Computed values

Q: What does transition-state theory on r²SCAN+rVV10 give for the reaction O-H* + Ru(chd)(CO)3 → O-Ru(CO)3(chd·H)* (Ru(chd)(CO)3 = tricarbonyl(1,3-cyclohexadiene)ruthenium) at a full inhibitor layer of (dimethylamino)trimethylsilane (bound by SiMe3(NMe2) + H* → SiC3H9* + C2H7N; 2.8 per nm²), less one molecule per cell, on amorphous SiO2 surface with an OH density of 4.1 nm⁻² (1.45 nm² surface unit cell, gas-phase pressure of 10 Pa) (remark: not checked against measurements; one patch of a glass that a learned potential made; the product can fall back, so it assumes a further step that takes 1 s; the slab has a lower form; with estimated vibrations)?
A: The lg(r_net / s⁻¹) per site, competing pathways excluded, T = 150 °C is -15.9, the lg(r_net / s⁻¹) per site, competing pathways excluded, T = 250 °C is -15.4 and the lg(r_net / s⁻¹) per site, competing pathways excluded, T = 350 °C is -15.4.

Q: What does transition-state theory on r²SCAN+rVV10 give for the reaction Hf(NMe2)4 → C8H23HfN4* + H* (by C-H scission; Hf(NMe2)4 = tetrakis(dimethylamido)hafnium) at a full inhibitor layer of acetylacetone (enol) (bound by Hacac → C5H7O2* + ½ H2; 2.7 per nm²), less one molecule per cell, on clean W(110) (1.48 nm² surface unit cell, gas-phase pressure of 10 Pa) (remark: not checked against measurements; assumes that the H is carried off; with estimated vibrations)?
A: The lg(r_net / s⁻¹) per site, competing pathways excluded, T = 150 °C is 0.7, the lg(r_net / s⁻¹) per site, competing pathways excluded, T = 250 °C is -0.7 and the lg(r_net / s⁻¹) per site, competing pathways excluded, T = 350 °C is -1.7.

Q: What does transition-state theory on rev-vdW-DF2//r²SCAN+rVV10 give for the reaction Ta(NtBu)(NMe2)3 → Ta(NtBu)(NMe2)2* + NMe2* (Ta(NtBu)(NMe2)3 = (tert-butylimido)tris(dimethylamido)tantalum) at a full inhibitor layer of aniline (bound by aniline → C6H6N* + ½ H2; 1.9 per nm²), less one molecule per cell, on clean Ru(0001) (1.57 nm² surface unit cell, gas-phase pressure of 10 Pa) (remark: not checked against measurements; the product can fall back, so it assumes a further step that takes 1 s; with estimated vibrations)?
A: The lg(r_net / s⁻¹) per site, competing pathways excluded, T = 150 °C is -8.0, the lg(r_net / s⁻¹) per site, competing pathways excluded, T = 250 °C is -6.3 and the lg(r_net / s⁻¹) per site, competing pathways excluded, T = 350 °C is -5.9.

Task: estimate the transition-state theory on HSE06-D3(BJ)//r²SCAN+rVV10 result for the reaction MoOF3* + H2 → MoHOF2* + HF on amorphous Si3N4 surface with 4.3 NH2 and 4.3 NH groups per nm² after MoOF4 reacts with N-H* to form N-MoOF3* and release HF (1.16 nm² surface unit cell, gas-phase pressure of 10 Pa) (remark: not checked against measurements; an unconfirmed saddle; its edge-sharing tetrahedra may be unusually reactive; one patch of a glass that a learned potential made; the slab has a lower form; with estimated vibrations).
Answer: lg(r_net / s⁻¹) per site, competing pathways excluded, T = 150 °C -14.2, lg(r_net / s⁻¹) per site, competing pathways excluded, T = 250 °C -10.7, lg(r_net / s⁻¹) per site, competing pathways excluded, T = 350 °C -8.4 and lg(r_net / s⁻¹) per site, competing pathways excluded, T = 450 °C -6.6

Task: estimate the transition-state theory on optB88-vdW//r²SCAN+rVV10 result for the reaction Hf(NMe2)4 → Hf(NMe2)3* + NMe2* (Hf(NMe2)4 = tetrakis(dimethylamido)hafnium) at a full inhibitor layer of acetic acid (bound by AcOH → C2H3O2* + ½ H2; 6.7 per nm²), less one molecule per cell, on clean Cu(111) (1.48 nm² surface unit cell, gas-phase pressure of 10 Pa) (remark: not checked against measurements; the inhibitors move aside, over an unknown barrier; the product can fall back, so it assumes a further step that takes 1 s; with estimated vibrations).
Answer: lg(r_net / s⁻¹) per site, competing pathways excluded, T = 150 °C -11.9, lg(r_net / s⁻¹) per site, competing pathways excluded, T = 250 °C -13.1 and lg(r_net / s⁻¹) per site, competing pathways excluded, T = 350 °C -14.0

Q: What does transition-state theory on optB88-vdW//r²SCAN+rVV10 give for the reaction O-[C3H9Si]* + Hf(MeCp)2Me2 → O-Hf(MeCp)2Me* + [C3H9Si]Me (Hf(MeCp)2Me2 = dimethylbis(methylcyclopentadienyl)hafnium) at a full inhibitor layer of (dimethylamino)trimethylsilane (bound by SiMe3(NMe2) + H* → SiC3H9* + C2H7N; 2.5 per nm²) on amorphous HfO2 surface with an OH density of 6.7 nm⁻² (1.19 nm² surface unit cell, gas-phase pressure of 10 Pa) (remark: not checked against measurements; from a constrained structure, not a true saddle; one patch of a glass that a learned potential made; the final products' energy is unknown; with estimated vibrations)?
A: The lg(r_net / s⁻¹) per site, competing pathways excluded, T = 150 °C is -36.7, the lg(r_net / s⁻¹) per site, competing pathways excluded, T = 250 °C is -30.3 and the lg(r_net / s⁻¹) per site, competing pathways excluded, T = 350 °C is -25.9.

Task: estimate the transition-state theory on HSE06-D3(BJ)//r²SCAN+rVV10 result for the reaction O-H* + MoO2Cl2 → O-MoO2Cl* + HCl at a full inhibitor layer of (dimethylamino)trimethylsilane (bound by SiMe3(NMe2) + H* → SiC3H9* + C2H7N; 2.7 per nm²), less one molecule per cell, on amorphous Al2O3 surface with an OH density of 7.2 nm⁻² (1.11 nm² surface unit cell, gas-phase pressure of 10 Pa) (remark: not checked against measurements; one patch of a glass that a learned potential made; the slab has a lower form; with estimated vibrations).
Answer: lg(r_net / s⁻¹) per site, competing pathways excluded, T = 250 °C 4.2, lg(r_net / s⁻¹) per site, competing pathways excluded, T = 400 °C 4.2 and lg(r_net / s⁻¹) per site, competing pathways excluded, T = 550 °C 4.1